Computed values

## Al_5 cluster on the bare TiN(111) surface with Ti as the outermost layer, unreacted with the surface
PBEsol results
remark: the same calculation in r2SCAN+rVV10 missed its lab check; includes a change of the slab's own moment; a larger cell may hold a lower, longer shape; the slab's magnetism may be an artefact
energy of the heaped or upright form less the flat-lying form: 1.38 eV

## Ag_5/α-Al2O3(0001) (clean surface), unreacted with the surface
PBEsol results
remark: the same calculation in r2SCAN+rVV10 missed its lab check; the flat form isn't level
energy of the heaped or upright form less the flat-lying form: 0.28 eV

## Mo_6 on the α-cristobalite SiO2(101) surface, surface F concentration 4.9 nm⁻², unreacted with the surface
HSE06+D3(BJ)//r²SCAN+rVV10 results
remark: the same calculation in r2SCAN+rVV10 missed its lab check; rests on an intact structure that is metastable against reacting with the surface; the flat form isn't level
energy of the heaped or upright form less the flat-lying form: -2.84 eV

## a 2-atom Mo cluster on a free monolayer of MoS2, with one top S in 16 missing, unreacted with the surface
HSE06+D3(BJ)//r²SCAN+rVV10 results
remark: the same calculation in r2SCAN+rVV10 missed its lab check; only one of the forms has an atom in the vacancy; rests on an intact structure that is metastable against reacting with the surface; the program warned about an electronic state; the flat form isn't level
energy of the heaped or upright form less the flat-lying form: 2.94 eV

## Au_5 on single-layer WSe2, unreacted with the surface
PBEsol results
remark: the same calculation in r2SCAN+rVV10 missed its lab check; the flat form isn't level
energy of the heaped or upright form less the flat-lying form: -0.15 eV

## cluster of 3 Ag atoms on the bare GaAs(110) surface, unreacted with the surface
r²SCAN+rVV10 results
remark: this method missed its lab check; the program warned about an electronic state
energy of the heaped or upright form less the flat-lying form: 1.20 eV